Computed values

| crystal | case | method | Fe 4s character of the added electron's orbital in the geometry-optimised anion [%] | Fe 3d character of the added electron's orbital in the geometry-optimised anion [%] | excess-electron orbital weight outside the occupied free-atom shells (relaxed anion) [%] | root-mean-square (RMS) radius of the orbital occupied by the extra electron in the geometry-optimized anion [Å] |
|---|---|---|---|---|---|---|
| gaseous FeCp | name: (cyclopentadienyl)iron | ωB97M-V//ωB97X-D3(BJ) | 62 | 30 | 8 | 2.0 |